the (2 3 0) Cu₄S₃Br surface [Pmn2₁] was studied in DFT (r2SCAN), where its specific surface energy equals 0.38 J/m^2.

Within r2SCAN+rVV10, the (0 1 0) KAgSe₂ surface [Pmmm] is found to have a specific surface energy of 0.35 J/m^2.

the (1 0 0) RbCu₂S₃ surface [C2/m] was studied in DFT (r2SCAN) (remark: perhaps lowered by a distortion), where its specific surface energy equals 0.11 J/m^2.

the (1 1 1) AuBe5-type ZrNi₅ surface [F4̄3m] was studied in DFT (r2SCAN), where its specific surface energy equals 2.32 J/m^2.

The (211) surface of Ba5Y8Mn4O21 [I4/m] was studied in DFT (r2SCAN), where its specific surface energy equals 1.16 J/m^2.

the (0001) Ba₃Ti₃O₆(BO₃)₂ surface [P6̄2m] was studied in DFT (r2SCAN), where its specific surface energy equals 0.75 J/m^2.

the (1 1 0) Fe₃Co₄ surface [I4/mmm] was studied in DFT (r2SCAN), where its specific surface energy equals 2.69 J/m^2.

the (1 0 1) chalcopyrite ZnGeAs₂ surface was studied in DFT (r2SCAN), where its specific surface energy equals 0.75 J/m^2.

Within DFT (r2SCAN), the (1 0 2) MnFe₂Co₃ surface [P4/mmm] is found to have a specific surface energy of 2.79 J/m^2.

Within r2SCAN+rVV10, the (2 1 1) In₄SbAs₃ surface [P4̄3m] is found to have a specific surface energy of 0.80 J/m^2.

the (2 0 1) Sr₃CaS₄ surface [Cmmm] was studied in DFT (r2SCAN), where its specific surface energy equals 0.46 J/m^2.

Within r2SCAN+rVV10, the (100) surface of chalcopyrite CdGeP2 [I-42d] is found to have a specific surface energy of 0.96 J/m^2.

the (011̄2) delafossite CuScO₂ surface [R3̄m] was studied in DFT (r2SCAN), where its specific surface energy equals 0.86 J/m^2.

Within DFT (r2SCAN), the (11-20) surface of CrS [P63/mmc] is found to have a specific surface energy of 0.63 J/m^2.

Within DFT (r2SCAN), the (1 0 1) Mn₂FeB₂ surface [Cmmm] is found to have a specific surface energy of 2.54 J/m^2.

Within r2SCAN+rVV10, the (310) surface of Hg3Te2Cl2 [I213] is found to have a specific surface energy of 0.41 J/m^2.

Within DFT (r2SCAN), the (01-15) surface of Ti3NbC2 [R-3m] is found to have a specific surface energy of 2.25 J/m^2.

Within DFT (r2SCAN), the (112̄0) Ba₃Sb₂P surface [P6̄2m] is found to have a specific surface energy of 0.51 J/m^2.

Experimentally, B2O3 (phase not stated) has a mean surface energy of 0.096 J/m² (solid). the (0 1 0) beta-B₂O₃ surface [Cmc2₁] was studied in DFT (r2SCAN), where its specific surface energy equals 0.63 J/m^2.

Within DFT (PBEsol), the (121) surface of MnIr4 [I4/m] is found to have a specific surface energy of 2.63 J/m^2.

Within DFT (r2SCAN), the (101̄2) TaMn₃ surface [P3m1] is found to have a specific surface energy of 2.45 J/m^2.

the (0 0 1) Na₂AuBi₂ surface [C2/m] was studied in DFT (r2SCAN), where its specific surface energy equals 0.38 J/m^2.

Within DFT (r2SCAN), the (0 1 1) Sc₄SiS₂ surface [Cmc2₁] is found to have a specific surface energy of 1.10 J/m^2.

Within DFT (PBEsol), the (1 0 1) ThNi₅P₂ surface [Immm] (no spin) is found to have a specific surface energy of 1.83 J/m^2.

The (130) surface of Ti3AsN [Cmcm] was studied in DFT (r2SCAN), where its specific surface energy equals 1.37 J/m^2.

Within DFT (r2SCAN), the (0 1 0) K₂S₂O₇ surface [C2/c] is found to have a specific surface energy of 0.22 J/m^2.

Within DFT (r2SCAN), the (1 1 0) AgCuZnGeTe₄ surface [I4̄] (remark: may be polar) is found to have a specific surface energy of 0.39 J/m^2.

Within r2SCAN+rVV10, the (0 0 1) KCuSe₂ surface [Pmmm] is found to have a specific surface energy of 0.40 J/m^2.

Within DFT (PBEsol), the (6 1 1) Ti₄As₃ surface [I4̄3d] is found to have a specific surface energy of 1.54 J/m^2.

Within DFT (r2SCAN), the (1 2 1) orthorhombic perovskite LaScO₃ surface is found to have a specific surface energy of 1.25 J/m^2.

the (0 1 1) CuSbSe surface [Pnma] was studied in r2SCAN+rVV10, where its specific surface energy equals 0.52 J/m^2.

the (1 0 1̄) ScMo₂O₆ surface [P2₁/c] was studied in DFT (r2SCAN), where its specific surface energy equals 1.02 J/m^2.